Simulation summary

formula	symmetry	case	functional	result
hexagonal Mg2Cu3Ga	P63/mmc, no. 194	Hg substitutional on Ga (HgGa), 1 of 6 replaced	DFT-HSE06	DOS within ~0.4 eV of EF 0.243 states/eV per atom
Ti4WAl2C3	R3m	neutral Ti vacancy (site 1 of 4), 40-atom cell	HSE12s	DOS within ~0.4 eV of EF 0.268 states/eV per atom
tetragonal HfNbRh6	P4/mmm, no. 123	-	DFT-HSE06	DOS within ~0.4 eV of EF 0.456 states/eV per atom
FeRh2Pt	P4/mmm	neutral Pt vacancy, 32-atom cell	DFT-PBEsol	DOS within ~0.4 eV of EF 1.070 states/eV per atom; spin polarization P close to the Fermi level 8.14 %; total spin moment per cell 31.12 μ_B; max. atomic spin moment ms 3.129 μ_B
tetragonal Y2RuIr3Ga4	P-4m2, no. 115	neutral Ga monovacancy (VGa) (site 2 of 3), cell size N_atoms = 30	DFT (LDA)	DOS within ~0.4 eV of EF 0.571 states/eV per atom
YV2Pd9	P4/mmm	-	DFT-PBEsol	DOS within ~0.4 eV of EF 0.765 states/eV per atom; spin polarization P close to the Fermi level 64.49 %; max. atomic spin moment ms 0.991 μ_B
triclinic Ba2Al3	P-1, no. 2	-	DFT-HSE06	DOS within ~0.4 eV of EF 0.479 states/eV per atom
orthorhombic Zr2NiSi3	Fmmm, no. 69	Sc substitutional on Zr (ScZr) (next to 2 Ni and 10 Si), 1 of 8 replaced	DFT-HSE06	DOS within ~0.4 eV of EF 0.238 states/eV per atom